Computed values

According to HSE, the V_Mg–Al_Mg pair in magnesium monoxide (MgO) (charge 0, spin 1/2, about Cs symmetry, nucleus: O with 5 Mg at 2.00 to 2.07 Å, 3.05 Å from the atom with the most spin, mean of 2 alike) (remark: HSE06, which gave the structure, may spread the hole too far; its structure isn't quite that of the measured centre) has an isotropic ¹⁷O hyperfine coupling a of -3.80 MHz, an axial ¹⁷O hyperfine coupling b (A∥ = a + 2b) of -6.12 MHz, a quadrupole coupling eQVzz/h of ¹⁷O of 1.07 MHz, a field-gradient asymmetry η of 0.46, a net spin on the atom (in its Voronoi cell) of 0.035 electrons and a net s spin on the atom (in its PAW sphere) of 0.001 electrons.